Simulation summary

Task: estimate the DFT-r2SCAN result for tetragonal Cu$_2$AgNi in I4/mmm, tetragonal (remark: doubtful: it includes the strain energy of another functional's geometry).
Answer: formation energy from the elements 0.16 eV/atom

Task: estimate the optB86b-vdW result for orthorhombic Ti$_2$Nb$_2$Si$_3$Pd in Pmmm, orthorhombic.
Answer: D(E) averaged from about 0.4 eV below to about 0.4 eV above E$_F$ 0.664 states/eV per atom

Q: What does DFT (LDA) give for a sheet of ScGaS3?
A: The calculated E$_g$^dir is 0.942 eV.

Task: estimate the DFT (LDA) result for a free-standing 2D crystal of WSSe.
Answer: calculated band gap 1.76 eV

Q: What does DFT-r2SCAN give for Au3CuSn4 in P2/m?
A: The average distance from Sn to its 6 nearest neighbors is 2.839 Å.

Q: What does DFT-PBEsol give for trigonal Ga$_2$InP$_3$ in P3m1, trigonal?
A: The length of lattice vector a is 3.945 Å, the c-axis lattice parameter is 9.708 Å, the crystallographic density D$_x$ is 4.407 g/cm3, the mean nearest-neighbor separation is 2.380 Å and the average distance from In to its 4 nearest neighbors is 2.493 Å.

Q: What does DFT-PBEsol give for tetragonal Cu$_3$TeSe in P4mm, tetragonal (superlattice with a 1 + 1 repeat)?
A: The formation energy from the elements is -0.09 eV/atom.

Task: estimate the DFT-HSE06 result for a free-standing 2D crystal of GeBi$_2$SeTe$_3$ (remark: doubtful).
Answer: conduction band minimum below the vacuum level 4.35 eV

Q: What does rev-vdW-DF2 give for hexagonal MoTaSe$_2$S$_2$ in P$\bar{6}$m2, hexagonal (superlattice with a 2 + 2 repeat) (remark: doubtful)?
A: The D(E) averaged from about 0.4 eV below to about 0.4 eV above E$_F$ is 0.353 states/eV per atom.

Q: What does DFT-PBEsol give for orthorhombic PbSnGeSi in Pmm2, orthorhombic (superlattice with a 3 + 3 repeat)?
A: The average distance from Pb to its 4 nearest neighbors is 2.687 Å.

Q: What does DFT-r2SCAN give for rutile WO$_2$?
A: The D(E) averaged from about 0.4 eV below to about 0.4 eV above E$_F$ is 0.269 states/eV per atom.

Q: What does DFT (LDA) give for rhombohedral AlGaScInO$_6$ in R3, rhombohedral (superlattice with a 1 + 1 repeat)?
A: The crystallographic density D$_x$ is 5.661 g/cm3, the mean nearest-neighbor separation is 1.936 Å, the length of lattice vector a is 5.086 Å, the c-axis lattice parameter is 13.84 Å, the average distance from Ga to its 6 nearest neighbors is 1.990 Å and the average distance from Sc to its 6 nearest neighbors is 2.107 Å.

Q: What does DFT-PBEsol give for orthorhombic NbV$_2$CN$_2$ in Amm2, orthorhombic?
A: The D(E) averaged from about 0.4 eV below to about 0.4 eV above E$_F$ is 0.371 states/eV per atom.

Q: What does revPBE give for hexagonal SnSb in P6/mmm, hexagonal (superlattice with a 1 + 1 repeat)?
A: The D(E) averaged from about 0.4 eV below to about 0.4 eV above E$_F$ is 0.567 states/eV per atom.

Q: What does RPBE give for trigonal Cd$_2$EuSbAs in P3m1, trigonal (superlattice with a 1 + 1 repeat) (remark: doubtful)?
A: The D(E) averaged from about 0.4 eV below to about 0.4 eV above E$_F$ is 0.065 states/eV per atom and the near-E$_F$ spin polarization is 38.90 %.

Task: estimate the WC result for ZrTiSi2N4O2 in P1 (1 + 1 superlattice).
Answer: m$_h$* (harmonic average over directions) 1.826 m_e